Task: estimate the HSE06 result for V_O with added S near the a-SiO$_2$/a-InGaZnO$_4$ interface (6.4 Å into the amorphous InGaZnO4 from interface 1) (remark: one site in one model; a metastable level; includes a wider rearrangement of the stack; an unsure charge correction; this method missed its lab check).
Answer: E$_t$ − E$_v$ (+3/+2), a-InGaZnO$_4$ 1.00 eV